Simulation summary

formula; system; method; valence band maximum below the vacuum level [eV]
hafnium trisulfide; free-standing 2D crystal, ε_biax = +0.8% in plane; HSE06; 6.54
boron nitride; free-standing 2D crystal; WC; 5.88